Computed values

- boron nitride (space group P6₃mc), wurtzite, (101̄0)[1̄21̄0] shear, all other stress components relaxed: DFT-r2SCAN length of the most stretched B–N bond at 0% shear strain 1.561 Å, length of the most stretched B–N bond at 1.4% shear strain 1.568 Å, length of the most stretched B–N bond at 3.5% shear strain 1.579 Å, length of the most stretched B–N bond at 7% shear strain 1.599 Å, length of the most stretched B–N bond at 10.5% shear strain 1.621 Å, length of the most stretched B–N bond at 14% shear strain 1.645 Å